compound  symmetry  system  functional  remark  electron effective mass [m₀]
KLaZr2Se6  No. 123  -  r²SCAN  doubtful: the gap is so narrow that the bands may be inverted  0.25
Sc2SeTe2  -  sheet, +1.2% uniaxial strain in its plane, at right angles to a shortest lattice vector  PBE  doubtful  0.56